Simulation summary

With DFT-r2SCAN, we obtain for a neutral Sb vacancy (4-fold site) in CaNiSb2 (P4/nmm) (32-atom cell) a density of states within about 0.4 eV of the Fermi level of 0.560 states/eV per atom. Calculations on the (001) surface of W4Mo3 (C2/m) (15.6 Å film) with LDA (VWN) (remark: doubtful: it includes the strain energy of another functional's geometry) yield a surface energy of 4.14 J/m2. Calculations on trirutile-type nickel(II) antimonate with DFT-HSE06 yield a volume of 11.1 Å³/atom. Calculations on substitutional magnesium on the zinc site (Mg_Zn) (site 1 of 2) in Zn₃Sr (Pmmn, no. 59) (4.17% Mg) with DFT-r2SCAN yield a density of states within about 0.4 eV of the Fermi level of 0.442 states/eV per atom. Calculations on InTlF₃(100) surface (I4/mmm, no. 139) (6.5 Å film) with DFT-PBEsol yield an ionization potential of 5.41 eV. Calculations on a neutral missing bismuth atom (v_Bi) (site 1 of 2) in Y₄GeBi₂Te (P2/m, no. 10) (32-atom cell, from the pure elements) with r2SCAN+SOC (remark: doubtful: it includes the strain energy of another functional's geometry) yield a formation energy of 2.91 eV. Calculations on the (11-20) surface of Nb2VWC3 (R3m) (6.1 Å film) with r2SCAN+SOC yield a work function of 3.65 eV. Calculations on SnInAg₂Ba(100) surface (Imm2, no. 44) (9.4 Å film) with DFT-PBEsol yield a density of states within about 0.2 eV of the Fermi level of 0.374 states/eV per atom. Calculations on Ca₄Sr₃Ba₂(001) surface (C2/m, no. 12) (8.6 Å film) with DFT-r2SCAN yield a density of states within about 0.2 eV of the Fermi level of 1.407 states/eV per atom. Calculations on NiPdCo₂(100) surface (I4̄m2, no. 119) (5.4 Å film) with DFT-PBEsol yield a density of states within about 0.2 eV of the Fermi level of 1.437 states/eV per atom, a spin polarisation near the Fermi level of -79.87 % and a largest spin moment on one atom of 1.978 μB. Calculations on Mn₅Si (P6̄2m, no. 189) with DFT-HSE06 yield a density of states within about 0.2 eV of the Fermi level of 0.352 states/eV per atom. With DFT-PBEsol, we obtain for substitutional vanadium on the tungsten site in lead cobalt tungstate (Pb₂CoWO₆) (C2/m, no. 12) (1 in 4) (remark: not the ground state) a density of states within about 0.4 eV of the Fermi level of 0.357 states/eV per atom, a spin polarisation near the Fermi level of -84.13 %, a net spin moment of the cell of 13 μB and a largest spin moment on one atom of 2.678 μB. Calculations on Ru₅TaTi₄(110) surface (P4/mmm, no. 123) (6.5 Å film) with r2SCAN+SOC yield a surface energy of 2.71 J/m2. Calculations on substitutional tellurium on the arsenic site (Te_As) (next to 3 Al and 1 In) in ordered In₀.₆₂₅Al₀.₃₇₅As₀.₂₅Sb₀.₇₅ (Pm, no. 6) (1 in 4) with DFT (LDA) (remark: doubtful) yield a substitution energy of 0.33 eV. Calculations on the (100) surface of CrP2 (C2/m) (14.1 Å film) with DFT-PBEsol yield a surface energy of 1.74 J/m2. With WC, we obtain for a free-standing 2D crystal of ordered PtS₁.₅Se₀.₅ an electron affinity of 4.48 eV. With DFT (LDA), we obtain for AlCsTe₂ (I4/mcm, no. 140) a computed band gap of 1.90 eV. With DFT-PBEsol, we obtain for a neutral missing magnesium atom (v_Mg) (next to 1 Bi, 10 Mg and 1 Nb) in BiNbMg₁₄ (P6̄m2, no. 187) (48-atom cell, from the pure elements) a formation energy of 0.94 eV. Calculations on Ca4NBiSe (Cmcm) with DFT-r2SCAN yield a lattice constant a of 6.698 Å, a lattice constant b of 15.68 Å and a lattice constant c of 6.723 Å. Calculations on NiHfSi₂(100) surface (P4/nmm, no. 129) (14.6 Å film) with DFT-PBEsol yield a density of states within about 0.2 eV of the Fermi level of 0.564 states/eV per atom. Calculations on Rb substituting for K in KH3O2 (P21/c) (1 in 8) with optB88-vdW (remark: doubtful: it includes the strain energy of another functional's geometry) yield a substitution energy of 0.11 eV. Calculations on a (0001)-oriented film of SnCu₃ (about 8 Å thick, with Al for the outermost Sn) with DFT-PBEsol yield a mean distance to the nearest neighbour of 2.575 Å, a height between the outermost atoms of 6.264 Å and a distance from a replaced site to the nearest atom of the rest of the film of 2.641 Å. Calculations on a neutral V-on-Ir antisite (next to 8 Ir, 2 Rh and 2 V) in VIr6Rh (P4/mmm) (32-atom cell, from the pure elements) with PET-OMAD-S (machine-learned potential) yield a formation energy of -1.02 eV. Calculations on MgAs2 (Cmce) with DFT-PBEsol yield a formation energy of -0.28 eV/atom. With DFT-PBEsol, we obtain for CoCuLuP₂ (I4̄m2, no. 119) a volume of 13.5 Å³/atom. With DFT-PBEsol, we obtain for LaBaTe₂ (R3̄m, no. 166) a density of states within about 0.2 eV of the Fermi level of 0.503 states/eV per atom and a mean Fermi velocity of 5.051 10⁵ m/s. With DFT-PBEsol, we obtain for Sn₂In₃Mg(010) surface (Cmmm, no. 65) (14.3 Å film) (remark: doubtful) a surface energy of 0.44 J/m2. Calculations on a (110) film of GdAl (about 8 Å thick, with In for the outermost Al) with DFT (LDA) yield a density of states within about 0.2 eV of the Fermi level of 1.465 states/eV per atom, a spin polarisation near the Fermi level of -22.50 % and a largest spin moment on one atom of 7.069 μB. Calculations on a neutral manganese antisite on the indium site (Mn_In) in InRh₂Mn (P4/mmm, no. 123) (under -1% of biaxial strain in the (001) plane, 32-atom cell, from the pure elements) with MACE-MPA-0 (machine-learned potential) yield a formation energy of 0.29 eV. Calculations on a neutral missing copper atom (v_Cu) in IrCuK₂H₆ (P3̄m1, no. 164) (60-atom cell, from the pure elements) with DFT-HSE06 (remark: doubtful: it includes the strain energy of another functional's geometry) yield a formation energy of 1.79 eV. Calculations on a neutral missing zinc atom (v_Zn) (12-fold site) in Zn₅Ag₂Ni (I4/mmm, no. 139) (32-atom cell) with DFT-PBEsol yield a density of states within about 0.4 eV of the Fermi level of 0.274 states/eV per atom. Calculations on Mg2CuAs2O8 (P-1) with r2SCAN+D3(BJ)-ATM (remark: doubtful) yield an electron effective mass of 7.09 m_e.